First-principles data

| compound | case | method | remark | result |
|---|---|---|---|---|
| amorphous SiBCN with 8 at.% H (Si28B24N54C8H10 model) | reaction B-C + HBr → B-Br + H-C of one molecule with one B-C bond, cleavage of one 1.72 Å bond chosen for a low-lying transition state, between an attacked B bonded to 1 N and 2 C and a leaving C bonded to 4 B at 87°, 109° and 119° to the cleaved bond | r²SCAN+rVV10 | this method missed its lab check on reaction energies; the glass is a bond-switching model; this glass's gap and easiest reactions may be those of defects; the molecule splits at another bond first | overall reaction energy from the free gas molecule and guest-free glass to the product (negative if downhill) -0.97 eV |
| bare Ti(0001) | surface Ti atom (bonded to 9 Ti, and to O of the adsorbate; level with the adsorbate-free surface's top heavy atom) beside reacted iPrOH (split into C3H7O (on Ti) and H (on Ti)), coverage 0.84 per nm² | r²SCAN on r²SCAN+rVV10 geometries | other products may be lower | Bader atomic charge q(Ti) in the electronic ground state 0.12 e; final-state Bader charge of Ti, including the core-hole charge -0.54 e |